compound & theory & remark & thermochemical threshold energy at 0 K [eV] \\
\hline
the gas-phase dissociative electron attachment e⁻ + SiCl(OSiH3) → SiCl⁻ + SiH3O & CCSD(T)//ωB97X-D3(BJ) & not checked against measurements & 4.31 \\